| Crystal | Case | Theory | Remark | Gallium-71 quadrupolar coupling C_Q [MHz] |
|---|---|---|---|---|
| InGaZnO4 (amorphous, low density, 4.75 g/cm³) | Ga atom (bonded to 4 O; 3.33 Å from the defect) at an O vacancy (charge 0; the missing O was bonded to 1 In, 1 Ga and 1 Zn; nearest metals Ga at 1.5 Å, In at 1.9 Å, Zn at 2.2 Å, Ga at 3.3 Å and Ga at 3.4 Å) | LAK on r²SCAN geometries | such values missed their lab check; a learned potential made the glass | 15.2 |